DFT results

1. hexagonal MoVS<sub>4</sub> (P-6m2, No. 187): rev-vdW-DF2 average volume per atom 17.4 Å³ per atom
2. trigonal Ga<sub>6</sub>Al<sub>2</sub>P<sub>7</sub>As (P3m1, No. 156): DFT-r2SCAN conduction-band effective mass 0.30 mₑ
3. BiNbSe4, sheet, -0.75% uniaxial strain in its plane, at right angles to a shortest lattice vector: DFT (LDA) in-plane lateral strain 0.202 %
4. trigonal Rb<sub>2</sub>Fe<sub>2</sub>Si<sub>2</sub>O<sub>7</sub> (P-31m, No. 162): DFT-r2SCAN magnetic moment per atom 0.61 μB per atom
5. WS3 (P-421m), at 0.5 GPa: PBE+D3(BJ) conduction-band effective mass 1.28 mₑ
6. hexagonal LaLi4Rb (P6/mmm): r²SCAN+rVV10 average volume per atom 36.7 Å³ per atom
7. HfSeTe, freestanding sheet, both in-plane lattice constants changed by +1.5%: RPBE E(ε) − E(0) 3.237 meV atom⁻¹, average in-plane stress σ<sub>2D</sub> (+ tensile, − compressive) 0.883 N/m
8. tetragonal SrNbO<sub>2</sub>Se (P4/mmm, No. 123): DFT (LDA) average volume per atom 16.7 Å³ per atom
9. tetragonal VIr<sub>3</sub> (I4/mmm, No. 139): DFT-PBE theoretical E<sub>g</sub> 0.00 eV
10. rhombohedral CdZnGe<sub>2</sub>O<sub>6</sub> (R3, No. 146): MACE-MPA-0 (machine-learned potential) isotropic shear modulus μ (Hill approximation) 42.85 GPa, Hill Young's modulus E<sub>H</sub> 112.0 GPa, elastic tensor component C<sub>11</sub> 277.8 GPa, elastic tensor component C<sub>12</sub> 116.1 GPa, elastic tensor component C<sub>13</sub> 28.83 GPa, elastic tensor component C<sub>33</sub> 106.2 GPa
11. Al2AsSb (P-4m2): DFT (LDA) harmonic mean of the directional hole effective masses 0.192 mₑ
12. tetragonal Zr<sub>2</sub>Co<sub>2</sub>In (P4/mbm, No. 127), under uniaxial strain of +1.5% in the [100] direction: SevenNet-l3i5 (machine-learned potential) average volume per atom 17.4 Å³ per atom